Relaxed structures from a DFT study of C on Ga's site at the As core of the Frank partial of vacancy type in GaAs (F-43m)

They can include metastable forms and reference structures, such as a clean host or a free molecule. Learned potentials proposed many of the starting structures, and made any amorphous part.

The defect in the dipole's cell (As308CGa307, net moment 1 μB), relaxed in r2SCAN:
616
Lattice="21.3215 -21.2769 -1.8854 20.0624 21.2769 1.9412 0 0 16.0337" pbc="T T T"
Ga 26.288 -11.06 0.037
As 26.29 -8.6 0.039
Ga 28.543 -7.647 0.014
As 33.076 -7.516 0.048
Ga 7.862 -6.619 0.04
As 28.518 -5.235 0.026
Ga 24.013 -4.549 0.046
As 7.899 -4.15 0.027
Ga 30.558 -3.904 0.04
Ga 10.264 -3.59 -0.046
Ga 3.333 -2.966 0.026
As 24.108 -2.114 0.042
Ga 29.553 -1.715 0.033
Ga 26.375 -1.235 0.025
As 3.47 -0.487 0.035
As 37.698 -0.363 0.048
As 19.088 -18.344 0.089
Ga 21.473 -17.583 0.091
As 21.575 -15.12 0.071
Ga 23.938 -14.349 0.057
Ga 16.94 -14.092 0.076
As 23.965 -11.884 0.052
As 16.995 -11.623 0.07
Ga 19.343 -10.944 0.066
Ga 12.43 -10.385 0.075
As 19.375 -8.493 0.064
As 12.441 -7.926 0.086
Ga 21.7 -7.755 0.056
Ga 14.804 -7.353 0.061
Ga 35.267 -6.291 0.062
As 21.709 -5.309 0.055
As 14.834 -4.909 0.061
Ga 17.191 -4.317 0.066
As 35.274 -3.757 0.056
Ga 37.628 -2.862 0.058
As 17.25 -1.898 0.085
Ga 19.57 -1.166 0.067
Ga 12.552 -0.614 0.056
Ga 15.108 2.188 0.219
As 12.774 1.798 1.023
As 11.855 4.07 1.566
Ga 7.346 3.52 1.888
As 7.358 6.098 1.925
Ga 9.582 7.271 1.943
As 9.61 9.812 1.899
Ga 11.691 11.253 1.946
Ga 27.471 -14.327 2.028
As 27.482 -11.82 2.036
Ga 29.717 -10.699 1.992
As 29.774 -8.221 2.019
Ga 25.153 -7.779 2.045
Ga 31.892 -6.821 2.041
As 25.154 -5.327 2.045
Ga 27.417 -4.409 2.029
As 31.89 -4.304 2.043
Ga 13.709 -4.021 2.049
As 4.488 -3.838 2.03
Ga 6.872 -3.159 2.044
Ga 34.049 -2.952 2.05
As 27.735 -1.975 2.031
As 7.126 -0.662 2.047
As 34.06 -0.315 2.04
Ga 4.772 0.307 2.021
Ga 38.936 0.451 2.049
Ga 31.875 0.989 2.029
As 23.006 1.177 2.045
Ga 25.315 1.949 2.034
As 4.925 2.798 1.992
As 32.155 3.475 2.02
Ga 34.537 4.033 2.022
As 25.318 4.358 2.023
As 18.581 4.536 2.044
Ga 27.659 4.931 2.019
Ga 14.075 5.192 1.982
Ga 20.864 5.312 2.029
As 34.647 6.524 2.011
As 27.732 7.366 2.004
As 14.041 7.594 1.959
As 20.864 7.75 1.995
Ga 30.109 7.875 2.006
Ga 23.177 8.487 1.998
Ga 16.3 8.55 1.977
As 30.126 10.334 1.997
As 23.195 10.929 1.983
As 16.293 10.997 1.96
Ga 25.534 11.614 1.988
Ga 18.601 11.85 1.97
As 25.561 14.06 1.975
As 18.624 14.307 1.959
Ga 20.964 15.095 1.967
As 21.026 17.554 1.957
As 22.659 -18.41 2.099
Ga 17.926 -17.488 2.092
As 25.115 -15.157 2.063
As 18.056 -15.006 2.079
Ga 20.419 -14.277 2.076
As 20.475 -11.812 2.069
As 13.545 -11.321 2.069
Ga 22.814 -11.051 2.059
Ga 15.895 -10.696 2.072
As 22.84 -8.591 2.057
As 15.916 -8.239 2.072
Ga 18.268 -7.612 2.068
As 8.961 -7.544 2.051
Ga 11.308 -6.932 2.059
As 18.293 -5.174 2.071
Ga 20.611 -4.451 2.062
As 11.314 -4.439 2.059
As 20.694 -2.013 2.063
As 13.677 -1.586 2.068
Ga 23.005 -1.251 2.051
Ga 16.096 -1.044 2.067
As 16.322 1.337 2.114
Ga 18.585 2.11 2.066
As 12.731 1.706 3.524
As 10.819 6.571 3.911
As 19.95 20.869 3.945
Ga 26.284 -11.059 4.044
As 26.287 -8.598 4.049
As 12.445 -7.911 4.04
Ga 28.53 -7.623 4.023
As 28.509 -5.218 4.035
Ga 30.557 -3.902 4.043
Ga 3.337 -2.957 4.026
Ga 29.554 -1.715 4.009
Ga 26.382 -1.245 4.049
As 3.472 -0.476 4.002
Ga 1.138 0.395 3.994
As 30.536 0.489 4.037
Ga 35.351 0.511 4.035
As 26.411 1.138 4.048
Ga 15.086 2.126 4.039
As 8.522 2.744 3.98
As 35.609 3.047 4.03
Ga 3.73 3.645 3.981
As 28.744 4.116 4.041
As 15.164 4.519 4.04
As 21.942 4.454 4.039
Ga 31.128 4.483 4.036
Ga 24.246 5.195 4.044
Ga 17.429 5.358 4.026
As 31.213 6.944 4.015
Ga 33.575 7.492 4.018
As 24.287 7.626 4.002
As 17.445 7.784 3.99
Ga 12.799 8.118 3.97
Ga 26.624 8.286 3.987
Ga 19.742 8.589 3.996
As 12.877 10.6 3.952
As 26.65 10.721 3.986
As 19.75 11.034 3.979
Ga 29.022 11.269 3.998
Ga 15.099 11.722 3.965
Ga 22.076 11.797 3.984
As 15.135 14.212 3.953
As 22.114 14.252 3.973
Ga 24.466 14.971 3.981
Ga 17.449 15.11 3.96
As 17.487 17.583 3.95
Ga 19.854 18.391 3.956
As 19.092 -18.342 4.1
Ga 21.479 -17.584 4.103
As 21.575 -15.119 4.084
Ga 23.936 -14.348 4.073
Ga 16.94 -14.096 4.081
As 23.963 -11.883 4.064
As 16.996 -11.626 4.073
Ga 19.346 -10.945 4.073
Ga 12.438 -10.371 4.057
As 19.379 -8.493 4.07
Ga 21.705 -7.758 4.063
As 33.071 -7.489 4.05
Ga 14.803 -7.323 4.072
Ga 7.86 -6.62 4.059
Ga 35.266 -6.28 4.061
As 21.714 -5.311 4.063
As 14.822 -4.871 4.074
Ga 24.02 -4.554 4.054
Ga 17.185 -4.305 4.072
As 7.9 -4.147 4.061
As 35.272 -3.75 4.053
Ga 37.627 -2.858 4.064
As 24.113 -2.119 4.056
As 17.241 -1.885 4.063
Ga 19.564 -1.159 4.055
Ga 12.688 -0.645 4.139
As 37.698 -0.359 4.052
Ga 8.274 0.195 4.123
As 19.591 1.27 4.102
Ga 21.89 2.02 4.055
Ga 10.851 3.811 4.099
Ga 10.262 -3.597 4.166
As 10.351 -1.172 4.803
Ga 28.622 1.824 4.799
Ga 9.538 7.418 5.813
As 7.336 6.188 5.932
As 9.563 9.921 5.889
Ga 11.678 11.291 5.933
Ga 29.691 -10.649 6.002
As 29.764 -8.183 6.032
Ga 31.889 -6.8 6.048
As 4.468 -3.836 6.036
Ga 6.833 -3.13 6.049
As 27.758 -1.98 6.049
As 34.122 -0.344 6.048
Ga 4.655 0.353 6.018
Ga 31.935 0.866 6.038
Ga 25.243 1.905 6.044
As 4.934 2.834 5.99
As 32.153 3.411 6.028
Ga 7.353 3.649 5.995
Ga 34.523 4.025 6.032
As 25.362 4.337 6.028
As 18.515 4.543 6.05
Ga 27.687 5.065 6.023
Ga 20.819 5.297 6.033
As 34.647 6.517 6.024
As 14.008 7.497 5.976
As 27.72 7.463 6.01
As 20.867 7.738 5.996
Ga 30.114 7.895 6.013
Ga 16.254 8.506 5.989
Ga 23.18 8.485 6.002
As 30.136 10.351 6.004
As 23.194 10.927 5.989
As 16.28 10.967 5.971
Ga 25.538 11.595 5.995
Ga 18.588 11.837 5.979
As 25.564 14.049 5.987
As 18.62 14.299 5.967
Ga 20.961 15.093 5.972
As 21.029 17.555 5.962
As 22.674 -18.405 6.111
Ga 17.923 -17.485 6.1
As 25.119 -15.149 6.085
As 18.054 -15.003 6.088
Ga 20.417 -14.274 6.086
Ga 27.471 -14.306 6.066
As 20.476 -11.809 6.078
As 27.475 -11.803 6.058
As 13.535 -11.3 6.074
Ga 22.816 -11.048 6.071
Ga 15.893 -10.705 6.074
As 22.843 -8.589 6.068
As 15.915 -8.252 6.066
Ga 25.158 -7.78 6.059
As 8.974 -7.559 6.058
Ga 18.265 -7.616 6.073
Ga 11.355 -7.063 6.071
As 25.158 -5.327 6.059
As 18.287 -5.18 6.073
As 11.401 -4.63 6.072
Ga 20.606 -4.458 6.066
Ga 27.424 -4.414 6.053
As 31.886 -4.285 6.054
Ga 13.729 -3.955 6.089
Ga 34.063 -2.962 6.058
As 20.665 -2.024 6.067
As 13.839 -1.5 6.132
Ga 22.983 -1.265 6.057
Ga 16.2 -1.017 6.089
As 6.928 -0.591 6.051
Ga 38.944 0.452 6.058
As 22.964 1.163 6.056
As 16.079 1.383 6.148
Ga 18.41 2.12 6.085
Ga 13.902 5.056 6.058
As 12.042 3.474 6.238
As 10.368 -1.148 7.336
Ga 28.624 1.826 7.272
Ga 8.311 0.246 7.949
As 10.679 6.887 7.863
As 12.871 10.652 7.944
As 7.907 -4.146 8.035
Ga 10.268 -3.585 7.973
Ga 3.345 -2.949 8.04
Ga 26.382 -1.244 8.043
As 3.486 -0.465 8.047
Ga 1.147 0.4 8.028
As 30.536 0.49 8.038
As 26.417 1.139 8.036
As 8.576 2.848 8.019
As 35.607 3.045 8.037
Ga 3.753 3.652 8
As 28.746 4.123 8.009
As 21.939 4.45 8.028
Ga 31.131 4.484 8.016
Ga 24.243 5.192 8.009
As 31.214 6.945 8.016
Ga 33.572 7.507 8.022
As 24.282 7.623 8.01
As 17.46 7.776 7.985
Ga 12.816 8.191 7.951
Ga 26.62 8.28 8.03
Ga 19.753 8.584 7.992
As 26.645 10.714 8.01
As 19.754 11.031 7.982
Ga 29.015 11.261 8.008
Ga 15.104 11.747 7.964
Ga 22.078 11.797 7.99
As 15.135 14.233 7.957
As 22.112 14.252 7.979
Ga 24.462 14.97 7.984
Ga 17.454 15.122 7.966
As 17.493 17.594 7.957
Ga 19.865 18.4 7.964
As 19.975 20.878 7.955
As 19.088 -18.342 8.105
Ga 21.473 -17.58 8.106
As 21.573 -15.116 8.093
Ga 23.933 -14.342 8.089
Ga 16.941 -14.089 8.091
As 23.964 -11.879 8.079
As 16.995 -11.619 8.083
Ga 26.286 -11.053 8.071
Ga 19.345 -10.943 8.082
Ga 12.429 -10.386 8.09
As 26.291 -8.595 8.068
As 19.376 -8.491 8.078
As 12.441 -7.927 8.099
Ga 21.703 -7.756 8.073
Ga 28.543 -7.639 8.063
As 33.065 -7.47 8.06
Ga 14.806 -7.358 8.069
Ga 7.864 -6.619 8.052
Ga 35.267 -6.272 8.073
As 21.712 -5.31 8.071
As 28.517 -5.23 8.063
As 14.834 -4.92 8.066
Ga 24.018 -4.554 8.063
Ga 17.188 -4.318 8.081
Ga 30.559 -3.904 8.066
As 35.272 -3.745 8.07
Ga 37.628 -2.856 8.072
As 24.112 -2.119 8.059
As 17.247 -1.901 8.102
Ga 29.556 -1.715 8.058
Ga 19.565 -1.169 8.084
Ga 12.683 -0.557 8.122
As 37.696 -0.359 8.063
Ga 35.35 0.51 8.061
As 19.584 1.261 8.055
Ga 21.882 2.016 8.057
Ga 10.745 4.378 8.114
As 15.122 4.511 8.097
Ga 17.399 5.348 8.064
Ga 14.957 2.118 8.248
As 12.585 1.778 8.919
Ga 9.462 7.565 9.827
As 14.103 7.657 9.943
As 9.526 10.019 9.922
Ga 11.679 11.319 9.937
As 4.497 -3.83 10.042
Ga 6.884 -3.152 10.04
As 7.157 -0.639 10.022
Ga 4.794 0.323 10.028
Ga 31.874 0.989 10.047
Ga 25.315 1.947 10.048
As 4.955 2.821 10.019
As 32.154 3.475 10.037
Ga 7.367 3.612 10.021
Ga 34.536 4.034 10.039
As 25.321 4.355 10.029
As 18.563 4.525 10.038
Ga 27.662 4.93 10.032
Ga 20.851 5.306 10.03
As 7.349 6.183 9.967
As 34.648 6.525 10.027
As 27.732 7.365 10.019
As 20.864 7.744 10.005
Ga 30.108 7.872 10.022
Ga 23.176 8.484 10.01
Ga 16.348 8.585 9.979
As 30.127 10.331 10.012
As 23.196 10.928 9.997
As 16.311 11.024 9.971
Ga 25.534 11.614 10.002
Ga 18.616 11.866 9.983
As 25.564 14.062 9.99
As 18.635 14.321 9.973
Ga 20.974 15.107 9.981
As 21.037 17.566 9.972
As 22.655 -18.41 10.111
Ga 17.923 -17.487 10.108
As 25.115 -15.159 10.093
As 18.053 -15.005 10.097
Ga 20.415 -14.276 10.097
Ga 27.47 -14.324 10.086
As 20.472 -11.811 10.088
As 27.476 -11.818 10.082
As 13.544 -11.322 10.084
Ga 22.811 -11.049 10.084
Ga 15.894 -10.698 10.088
Ga 29.706 -10.692 10.092
As 22.839 -8.59 10.078
As 15.914 -8.242 10.086
As 29.773 -8.217 10.083
Ga 25.152 -7.777 10.072
As 8.957 -7.555 10.062
Ga 18.266 -7.615 10.083
Ga 11.303 -6.944 10.074
Ga 31.891 -6.815 10.076
As 25.154 -5.326 10.07
As 18.292 -5.177 10.085
As 11.313 -4.457 10.076
Ga 20.61 -4.453 10.077
Ga 27.419 -4.411 10.067
As 31.89 -4.3 10.071
Ga 13.719 -4.085 10.078
Ga 34.049 -2.949 10.07
As 20.692 -2.017 10.078
As 27.738 -1.978 10.061
As 13.697 -1.686 10.092
Ga 23.003 -1.254 10.066
Ga 16.085 -1.074 10.097
As 34.06 -0.314 10.058
Ga 38.935 0.454 10.063
As 23.007 1.174 10.059
As 16.267 1.314 10.111
Ga 18.536 2.098 10.076
Ga 14 5.266 10.114
As 11.574 4.766 10.528
As 12.721 1.569 11.462
As 10.87 6.877 11.686
Ga 12.915 8.281 11.926
As 12.892 10.707 11.948
Ga 3.336 -2.962 12.036
Ga 29.554 -1.717 12.046
As 3.466 -0.482 11.995
Ga 1.135 0.394 12.002
Ga 15.055 2.12 12.038
As 35.607 3.046 12.047
Ga 3.725 3.641 12.006
As 15.217 4.506 12.046
As 21.951 4.451 12.033
Ga 24.252 5.193 12.049
Ga 17.475 5.358 12.04
As 31.212 6.943 12.032
Ga 33.574 7.491 12.034
As 24.283 7.624 12.017
As 17.466 7.787 11.996
Ga 26.621 8.283 12.003
Ga 19.76 8.591 12.011
As 26.646 10.717 12.001
As 19.758 11.038 11.992
Ga 29.019 11.261 12.011
Ga 15.132 11.768 11.973
Ga 22.083 11.802 11.998
As 15.144 14.244 11.965
As 22.12 14.257 11.987
Ga 24.472 14.975 11.996
Ga 17.462 15.127 11.974
As 17.493 17.595 11.964
Ga 19.859 18.398 11.97
As 19.949 20.875 11.955
As 19.088 -18.345 12.115
Ga 21.473 -17.587 12.118
As 21.573 -15.122 12.103
Ga 23.935 -14.353 12.1
Ga 16.937 -14.096 12.099
As 23.96 -11.886 12.089
As 16.992 -11.627 12.092
Ga 26.279 -11.057 12.081
Ga 19.341 -10.946 12.091
Ga 12.435 -10.377 12.073
As 26.285 -8.597 12.077
As 19.374 -8.494 12.087
As 12.443 -7.92 12.056
Ga 21.699 -7.756 12.081
Ga 28.533 -7.633 12.081
As 33.073 -7.502 12.075
Ga 14.805 -7.347 12.099
Ga 7.856 -6.631 12.067
Ga 35.268 -6.281 12.082
As 21.71 -5.31 12.081
As 28.512 -5.226 12.075
As 14.828 -4.904 12.106
Ga 24.014 -4.551 12.073
Ga 17.186 -4.319 12.092
As 7.891 -4.163 12.064
Ga 30.559 -3.905 12.076
As 35.274 -3.751 12.071
Ga 37.628 -2.857 12.081
As 24.109 -2.117 12.074
As 17.242 -1.9 12.086
Ga 19.563 -1.167 12.073
Ga 26.377 -1.24 12.067
Ga 12.677 -0.747 12.136
As 37.698 -0.359 12.067
Ga 8.224 0.119 12.15
As 30.537 0.487 12.056
Ga 35.35 0.51 12.054
As 26.411 1.142 12.063
As 19.58 1.263 12.1
Ga 21.882 2.017 12.062
As 8.516 2.621 12.064
As 28.742 4.116 12.057
Ga 31.127 4.482 12.053
Ga 10.254 -3.626 12.184
Ga 10.962 3.205 12.302
As 10.326 -1.206 12.823
Ga 28.623 1.824 12.816
Ga 9.591 7.176 13.829
As 7.352 6.064 13.946
As 14.048 7.556 13.95
As 9.632 9.763 13.91
Ga 29.751 -10.775 14.038
As 6.861 -0.684 14.044
Ga 4.618 0.319 14.026
As 4.905 2.795 14.002
As 32.151 3.411 14.046
As 25.358 4.34 14.042
As 18.58 4.538 14.043
Ga 14.014 5.13 14.035
Ga 27.684 5.064 14.04
Ga 20.868 5.298 14.037
As 34.644 6.516 14.041
As 27.717 7.462 14.027
As 20.871 7.74 14.018
Ga 30.111 7.893 14.03
Ga 16.298 8.535 13.994
Ga 23.182 8.486 14.02
As 30.133 10.348 14.021
As 23.194 10.927 14.006
As 16.297 10.99 13.981
Ga 11.685 11.27 13.96
Ga 25.537 11.591 14.011
Ga 18.603 11.849 13.992
As 25.559 14.043 14.003
As 18.626 14.308 13.981
Ga 20.966 15.096 13.987
As 21.029 17.556 13.975
As 22.659 -18.414 14.125
Ga 17.923 -17.488 14.117
As 25.137 -15.168 14.094
As 18.051 -15.005 14.105
Ga 20.413 -14.277 14.103
Ga 27.507 -14.337 14.075
As 20.471 -11.812 14.095
As 27.49 -11.834 14.068
As 13.533 -11.302 14.092
Ga 22.808 -11.048 14.089
Ga 15.891 -10.71 14.097
As 22.836 -8.588 14.085
As 15.914 -8.259 14.095
As 29.794 -8.276 14.054
Ga 25.147 -7.774 14.077
As 8.969 -7.559 14.075
Ga 18.264 -7.62 14.093
Ga 11.353 -7.074 14.088
Ga 31.894 -6.833 14.079
As 25.152 -5.323 14.076
As 18.288 -5.184 14.094
As 11.398 -4.644 14.093
Ga 20.604 -4.458 14.085
Ga 27.414 -4.4 14.071
As 31.894 -4.31 14.076
Ga 13.727 -3.977 14.111
As 4.443 -3.862 14.051
Ga 6.805 -3.187 14.058
Ga 34.065 -2.972 14.078
As 20.666 -2.024 14.085
As 27.751 -1.97 14.067
Ga 22.981 -1.262 14.074
Ga 16.196 -1.03 14.107
As 34.122 -0.348 14.067
Ga 38.944 0.449 14.074
Ga 31.935 0.866 14.057
As 22.961 1.166 14.064
As 16.084 1.372 14.136
Ga 25.239 1.91 14.055
Ga 18.422 2.117 14.088
Ga 7.344 3.489 14.104
Ga 34.521 4.024 14.05
As 13.827 -1.513 14.151
As 12.055 3.705 14.47
Ga 28.622 1.827 15.289
As 10.258 -1.15 15.351
C 11.399 4.848 15.896
As 10.846 6.7 15.893
Ga 8.105 0.247 15.964
Ga 1.139 0.39 16.047
As 8.624 2.653 16.016
Ga 3.735 3.628 16.012
As 28.742 4.123 16.028
Ga 31.128 4.484 16.034
As 15.279 4.56 16.034
Ga 24.249 5.193 16.031
As 31.212 6.946 16.033
Ga 33.57 7.505 16.039
As 24.282 7.624 16.03
As 17.464 7.796 16.011
Ga 12.895 8.209 15.956
Ga 26.62 8.28 16.048
Ga 19.757 8.597 16.016
As 12.892 10.656 15.966
As 26.643 10.714 16.027
As 19.754 11.038 16.002
Ga 29.013 11.261 16.025
Ga 15.122 11.753 15.981
Ga 22.078 11.794 16.009
As 15.142 14.235 15.975
As 22.103 14.244 15.997
Ga 24.449 14.953 16.001
Ga 17.459 15.123 15.983
As 17.494 17.593 15.973
Ga 19.865 18.398 15.979
As 19.975 20.875 15.967
As 30.535 0.49 16.055
Ga 35.351 0.508 16.078
As 26.411 1.147 16.051
As 19.594 1.264 16.064
Ga 21.892 2.02 16.069
As 35.607 3.043 16.054
As 21.947 4.454 16.053
Ga 17.528 5.375 16.057
